DFT results

Compound & Space group & Case & Method & Computed width of the largest electronic gap close to E$_F$ [eV] & Computed ε(lowest unoccupied) − ε(highest occupied) [eV] \\
\hline
Sc3In2GaN6 & Amm2 & neutral Sc vacancy (site 3 of 3), 24-atom cell & DFT-HSE06 & 1.159 & 0.000 \\